DFT results

Task: estimate the DFT-PBE result for Ag$_{2}$PdH$_{4}$ (I4/mmm).
Answer: electronic density of states near the Fermi level (within about 0.4 eV) 0.043 states/eV per atom and highest zone-center phonon frequency of the computed cell 1667 1/cm